Computed values

MgZnCoF6 (10-10) surface (space group P-31c, no. 163), top layer ZnCoF4, then Mg2F4, from the bulk band edges
functional: r2SCAN+U
electron affinity: 2.4 eV

GaZr2(PO4)3 (10-14) surface (space group R-3c, no. 167), top layer ZrO2, then O, from the bulk band edges
functional: r2SCAN meta-GGA
electron affinity: 1.7 eV

GaO (100) surface (space group P41212, no. 92), top layer GaO, then Ga, from the bulk band edges
functional: r2SCAN meta-GGA
electron affinity: 2.8 eV

BaTeO3 (001) surface (space group P21/m, no. 11), top layer O, then Te, from the bulk band edges
functional: r2SCAN meta-GGA
electron affinity: 2.2 eV

Sr3CaMn2O8 (110) surface (space group P4mm, no. 99), top layer half a layer of O, then Sr3CaMn2O4, from the bulk band edges
functional: HSE06 hybrid DFT
electron affinity: 4.2 eV

AgInSeS (11-1) surface (space group Cc, no. 9), top layer Ag, then S, from the bulk band edges
functional: r2SCAN+rVV10
electron affinity: 5.2 eV

CuCrHfS4 (011) surface (space group Imma, no. 74), top layer half a layer of Cr, then Cu, from the bulk band edges
functional: HSE06 hybrid DFT
electron affinity: 4.1 eV

PbSn3Te4 (110) surface (space group Cmmm, no. 65), top layer half a layer of PbSn, then 2 Te, from the bulk band edges
functional: r2SCAN+rVV10
electron affinity: 3.5 eV

Zn2GeSiAs4 (110) surface (space group I-4, no. 82), top layer ZnSiAs2, then ZnGeAs2, from the bulk band edges
functional: r2SCAN meta-GGA
electron affinity: 4.2 eV

tetragonal Ba2YCu3O6 (space group P4/mmm), (103) surface, ending in O over O and O, from the bulk band edges
functional: r2SCAN meta-GGA
electron affinity: 4.2 eV

Sr4Te3S (010) surface (space group P2/c, no. 13), top layer Sr2TeS, then 2 Sr, from the bulk band edges
functional: HSE06 hybrid DFT
electron affinity: 2.1 eV

Ge2SeS3 (space group Cm), (40-1) surface, ending in S over Se, from the bulk band edges
functional: HSE06 hybrid DFT
electron affinity: 4.1 eV

CaMg3SiN4 (101) surface (space group I41/a, no. 88), top layer Mg, then Mg (out of MgN), MgN, N (out of MgN) and CaMg, from the bulk band edges
functional: HSE06 hybrid DFT
electron affinity: 0.1 eV

Mn2SnS4 (space group Cmmm), (010) surface, ending in SnS2 over Mn2S2, from the bulk band edges
functional: HSE06 hybrid DFT
electron affinity: 4.7 eV

Sm(NH2SO3)3·2H2O (01-1) surface (space group P-1, no. 2), top layer O (out of HO), then H, H (out of HO) and O, from the bulk band edges
functional: r2SCAN+rVV10
remark: 4f levels left out
electron affinity: 1.9 eV

half-Heusler VRuSb (111) surface, top layer Sb, then Ru, from the bulk band edges
functional: HSE06 hybrid DFT
electron affinity: 3.8 eV

MgMnSe2 (100) surface (space group P-4m2, no. 115), top layer MgSe, then MnSe, from the bulk band edges
functional: r2SCAN+rVV10
electron affinity: 3.3 eV

chalcopyrite MgSnSb2 (110) surface, top layer MgSnSb2, then MgSnSb2, from the bulk band edges
functional: HSE06 hybrid DFT
electron affinity: 4.0 eV

Ca6Se5S (space group C2/m), (10-1) surface, ending in Ca6Se5S over Ca6Se5S, from the bulk band edges
functional: HSE06 hybrid DFT
electron affinity: 2.2 eV

TiSn2O6 (110) surface (space group P42/mnm, no. 136), top layer 3 O, then Ti2Sn4O6, from the bulk band edges
functional: HSE06 hybrid DFT
electron affinity: 5.2 eV

Zr2SeS3 (001) surface (space group Pmn21, no. 31), top layer 2 S, then 2 Zr, from the bulk band edges
functional: HSE06 hybrid DFT
electron affinity: 5.0 eV

MgCrF6 (01-12) surface (space group R-3, no. 148), top layer F, then 2 F, from the bulk band edges
functional: r2SCAN+U
electron affinity: 8.0 eV

Nb2RuPtSn2 (101) surface (space group I-42d, no. 122), top layer half a layer of Pt, then NbSn and Ru, from the bulk band edges
functional: HSE06 hybrid DFT
electron affinity: 3.7 eV

CaMnF6 (100) surface (space group Fm-3m, no. 225), top layer F, then CaMnF4, from the bulk band edges
functional: HSE06 hybrid DFT
electron affinity: 5.4 eV